1. AlCr(BO3)2 (C2/m), temperature: 300, grain: 20: r²SCAN four-phonon scattering rate of heat-carrying phonons normalized to their total rate at 300 K (Boltzmann equation, r2SCAN functional) 3.1 %, MFP below which phonons contribute 50% of κ_lat at 300 K (r²SCAN, BTE) 55.2 nm
2. yttrium scandium oxide (Y2Sc3O7) (C2/m, #12): r²SCAN incompressibility 185 GPa
3. Zn8N8H16ClF7 (P1, #1): r²SCAN calculated bandgap energy 3.48 eV
4. platinum bismuth telluride (PtBi6Te2) (P-3m1, #164): HSE06, intrinsic part, bands filled at 300 K σ_SH (HSE06) 669 ħ/e S/cm, unconventional spin Hall conductivity (HSE06, spin polarisation along the spin flow) 176 ħ/e S/cm